Formula  Symmetry  Case  Functional  Remark  Result
atomic sulfur (one atom) on a freestanding monolayer h-BN nanosheet with a single B-site vacancy  -  TS geometry for crossing the membrane  r2SCAN+rVV10  -  net spin moment 1 μB
β-phase Si3N4 (0001) surface with areal densities of 6.0 NH2/nm² and 6.0 NH/nm²  -  band of the N-H stretch of weakly hydrogen-bonded NH bonded to two Si (one mode per cell) at the reacting site before the step N-HfCl3* + N2H4 → N-HfCl2(NHNH2)* + HCl (earlier: HfCl4 binds at N-H and loses Cl as HCl), simulation cell of 1.5 nm²  DFT-PBEsol  not checked against measurements; rough, from few k-points  infrared intensity (per cell, summed over both in-plane directions) 350 km/mol
amorphous In-Ga oxide (In:Ga = 2:1)  -  O atom (bonded to 3 In and 1 Ga at 2.11 to 2.32 Å), defect-free, quenched sample 7  LAK on r2SCAN geometries  such values missed their lab check; a learned potential made the glass  quadrupole coupling C_Q of ¹⁷O -2.36 MHz
amorphous phase of InGaZnO4  -  one Ne atom, site of lowest insertion energy in one supercell, nearest atom of the unperturbed glass 2.09 Å from its center, tightest contact Ne–O 2.42 Å  r2SCAN on r2SCAN+rVV10 geometries  not checked against measurements; a learned potential made the glass  solution energy (from the free gas, negative if bound) 0.62 eV
zinc monoxide  -  Ag–Na defect pair (Ag_{Zn}–Na_{Zn}), charge -1, spin 1/2, about Cs symmetry, nucleus: O with 3 Zn at 1.94 to 1.95 Å and 1 Ag at 2.26 Å, 2.26 Å from the atom with the most spin, mean of 2 alike  PBEsol on HSE06 geometries  sensitive to the k-mesh; the sign means little, as η is near 1  quadrupole coupling eQVzz/h of ¹⁷O -1.07 MHz
gas-phase formation of TaH3(CH3O)2 and SiH3OCH3 from TaH2(CH3O)3 and SiH4 via ligand exchange  -  -  r2SCAN-D4//ωB97X-D3(BJ)  not checked against measurements  reaction enthalpy at 298 K 73.9 kJ/mol
NiAl ALD (thermal, substrate: Al-terminated NiAl(100), pulse 1: Ni(CO)4, pulse 2: Al(N(CH3)2)3, pulse 3: H2)  -  doses: 10 Pa for 2 s then 100 Pa for 10 s then 100 Pa for 10 s, with 5 s purges  a mean-field microkinetic model on RPBE//rev-vdW-DF2 (worse than guessing on published processes)  this model missed its lab check; growth from the precursor alone may be false; the model has no sink for the precursor's carbon, so any that stays limits growth; saturation is unsure, as dense layers rebuild the surface; unlimited, CVD-like growth from an endless supply of gas, off the film's composition, with solid C favoured; the precursor alone deposits more if its residues can form a compound  net Al growth per cycle (300 °C) 3.4 atoms/nm²; net Ni growth per cycle (300 °C) 0.21 atoms/nm²
polar o-ZrO2 co-doped on the cation sublattice with Zn (3.12%) and Mo (3.12%)  -  stress-free cell, one SQS of composition Zr30ZnMoO64, uniform +P to -P reversal, polar ↔ spacer layers  DFT-r2SCAN  not checked against measurements  energy of the reversed state relative to the start, with the dopants left in place -1.5 meV per formula unit; spontaneous polarization (half the charge switched along c) 48.7 μC/cm²
rhombohedral barium titanium oxide  R3m, No. 160  Mo at the Ba position  DD-RSH-CAM  this charge state isn't settled  distance from the Mo atom to its nearest neighbour, O (charge +1) 1.96 Å; displacement of the Mo atom from the lattice site (charge +1) 0.94 Å; distance from the Mo atom to its nearest neighbour, O (charge -2) 1.96 Å; displacement of the Mo atom from the lattice site (charge -2) 1.11 Å
cubic yttrium(III) oxide  -  Cu at the Y position, Y site, CN = 6 (O), d_avg = 2.28 Å, M = 1 μB (q = -1), 0 μB (q = -2)  DD-r2SCAN  it has rearranged away from the named sites; such values missed their lab check  emission width at 0 K (electron capture at charge -1) 0.50 eV
hafnium zirconate  Pc, No. 7  Ti–H defect pair (Ti_{Hf}–H_{i}), polar orthorhombic phase, Hf and Zr in alternate (001) planes, charge -3, spin 1, about C1 symmetry, nucleus: Hf with 7 O at 2.06 to 2.23 Å, 3.47 Å from the atom with the most spin  DFT-HSE06  -  net spin on the atom (in its Voronoi cell) 0.005 electrons; net d spin on the atom (in its PAW sphere) 0.005 electrons
decomposition of surface-bound AlH(CH3)2 to surface-bound Al(CH3)2 and H on Al-terminated RuAl(100) bearing an EtCp precoverage of 2.5 per nm²  -  A = 1.61 nm²  harmonic transition-state theory on r2SCAN+rVV10//rev-vdW-DF2  the same calculation in rev-vdW-DF2 missed its lab check on clean surfaces' barriers; the layer rearranges into a higher form than its reference, and a lower one may exist; the search may have missed a lower arrangement of the layer  log10 of the forward rate constant in s⁻¹ (200 °C) -3.5; log10 of the forward rate constant in s⁻¹ (300 °C) -0.6; log10 of the forward rate constant in s⁻¹ (400 °C) 1.5; log10 of the reaction probability per collision from the gas (300 °C, if the layer doesn't block it) -7.1
hydrolysis of the Ge–O bond of Ge(OH)3-OSiH3 (a cluster model of SiGe oxide) in aqueous solution  -  neat H₂O, associative path, 2 added explicit H₂O  r2SCAN-D4/SMD//B3LYP-D4  this method missed its lab check  Gibbs energy of the reactant complex relative to the separated reactants (25 °C) 10.4 kJ/mol; Gibbs energy of the first intermediate relative to the separated reactants (adduct, 25 °C) 19.4 kJ/mol; Gibbs energy of the second intermediate relative to the separated reactants (adduct, 25 °C) 41.3 kJ/mol; Gibbs energy of the third transition state relative to the separated reactants (2 H transfers, 25 °C) 41.6 kJ/mol; Gibbs energy of the third intermediate relative to the separated reactants (adduct, 25 °C) 36.0 kJ/mol; Gibbs energy of the product complex relative to the separated reactants (25 °C) 16.2 kJ/mol
amorphous phase of In-Ga-Zn-O with 5:1:3 cation stoichiometry  -  O atom (bonded to 2 In and 2 Zn; 3.09 Å from the defect) at interstitial H (charge -1; as H on metal; nearest metals In at 1.8 Å, In at 1.9 Å, Zn at 2.7 Å, Zn at 3.4 Å and In at 3.4 Å)  DFT-r2SCAN  not checked against measurements; a learned potential made the glass; usually not the lowest form at this charge; includes a lasting rearrangement of the glass; without the cell's charged background, about 0.2 eV higher per unit of positive charge; with the core hole its sign may differ  initial-state O 1s binding-energy shift (relative to its element's mean in the defect-free film) -0.19 eV; initial-state O 1s binding-energy shift (relative to the same atom without the defect) -0.14 eV
NH3 on Ru(10-15) with 0.6 p-cymene nm⁻² preadsorbed  -  1.69 nm² cell, cymene: p-cymene  rev-vdW-DF2  this method missed its lab check on clean surfaces; the search may have missed a lower arrangement of the layer  adsorption energy (negative if bound) -1.21 eV
aluminium nitride  -  native Al interstitial, spin state with total moment 1 μB for defect charge +2 and 0 μB for defect charge +1  DD-r2SCAN  one charge is never the lowest (negative U); such barriers missed their lab check, and real ones can be far lower  classical capture barrier from the configuration-coordinate curves (electron capture at charge +2) 0.78 eV; Marcus capture barrier (electron capture at charge +2) 0.26 eV; Marcus capture barrier (hole capture at charge +1) 1.46 eV
quartz (silicon(IV) oxide)  P3_221, No. 154  C–C defect pair (C_{Si}–C_{Si}), global-minimum configuration found for each charge state  DD-r2SCAN  depends on the cell's size; the pair may not be bound; not checked against measurements  relaxation volume (charge 0) -62.9 Å³; slope of the formation energy with tensile biaxial strain in the (001) plane (charge 0) 242 meV/%; slope of the formation energy with tensile strain under uniaxial stress along [100] (charge 0, minimum over orientations) 74 meV/%; slope of the formation energy with tensile strain under uniaxial stress along [100] (charge 0, maximum over orientations) 143 meV/%
gas-phase formation of AlBrF2 and BBr2F from AlF3 and BBr3 via ligand exchange  -  -  PBE0-D3(BJ)//ωB97X-D3(BJ)  not checked against measurements  transition-state enthalpy at 298 K (relative to the separated reactants, singlet path, step 2 of 2) -74.7 kJ/mol
germanium  -  B–S defect pair (B_{Ge}–S_{Ge}), at the measured lattice, charge 0, spin 1/2, about Cs symmetry, nucleus: Ge with 4 Ge at 2.44 to 2.45 Å, 3.94 Å from the atom with the most spin, mean of 2 alike  r2SCAN on HSE06 geometries  -  net spin on the atom (in its Voronoi cell) 0.027 electrons
Tl-doped Si3Ge (P-4m2, 1.5×10²¹ cm⁻³, 12.5% of Ge sites substituted)  -  ordered alloy, neutral dopants in a periodic supercell, undoped r2SCAN lattice parameters, without SOC  HSE06 on r2SCAN geometries  not checked against measurements  Fermi level below the valence band edge (undoped host with as many holes in rigid bands) 0.423 eV; density of states at the Fermi level (undoped host with as many holes in rigid bands) 5.9e+21 per eV per cm³
orthorhombic titanium disilicide  Fddd, No. 70  P diffusing interstitially, P2 gas at 1 bar, dilute solution assumed and compound formation excluded, fastest-direction component, along [100] with a the short axis and c the long axis, host Si pushed off its site and replaced by P in the equilibrium geometry  PBEsol + harmonic transition-state theory on rescaled r2SCAN geometries and vibrations  not checked against measurements; the lowest interstitial has a host atom off its site, which may take a high barrier to reach; in the undisturbed crystal it would dissolve less, bind to vacancies more strongly and perhaps move faster; one saddle of the network is mostly a move of host atoms, with an assumed prefactor; an unconverged hop may be higher  log10 of the permeability in atoms/(m s) (100 °C) -0.7
ferroelectric Pca2_1 Hf0.5Zr0.5O2(001) film sandwiched between O-terminated RuO2(100) electrodes under short-circuit conditions  -  8 cation planes thick, ordered alloy, rutile RuO2 strained to fit the film, abrupt single-domain model, polarization counted from cubic fluorite, with 1 O added for each outermost cation at its top interface, polarized toward the top interface, at the interface that the polarization points away from  r2SCAN+rVV10  not checked against measurements  areal density of contacts from the film's O to the electrode's Ru 7.6 per nm²; shortest length of contacts from the film's O to the electrode's Ru 1.77 Å; mean length of contacts from the film's O to the electrode's Ru 1.86 Å; areal density of contacts from the film's Zr to the electrode's O 5.0 per nm²; shortest length of contacts from the film's Zr to the electrode's O 2.12 Å; mean length of contacts from the film's Zr to the electrode's O 2.41 Å
wurtzite AlN co-doped with 25% Mg and 25% Hf on the cation sublattice, with the dopants forming complete columns along the c axis  -  σ = 0, Al24Mg12Hf12N48 supercell, monodomain  DFT (LDA)  not checked against measurements  piezoelectric constant e33 3.25 C/m²; piezoelectric constant e31 -0.92 C/m²; piezoelectric constant e15 -0.21 C/m²; piezoelectric constant e31,f of a clamped film -3.20 C/m²
HfO2(-111) (monoclinic, hydroxylated, 2.3 terminal OH nm⁻² + 2.3 bridging OH nm⁻²)  -  C atom (in C16H40N4Ta; bonded to 2 H, N and C; one of 6 alike) of reacted Ta(NtBu)(NEt2)3 (turned into C16H40N4Ta (with H from the slab, on O)), θ = 0.57 nm⁻²  r2SCAN+rVV10  other products may be lower  shortest bond length C-H 1.09 Å; longest bond length C-H 1.10 Å; bond length C-N 1.47 Å; bond length C-C 1.52 Å; height above the adsorbate-free surface's top heavy atom 2.3 Å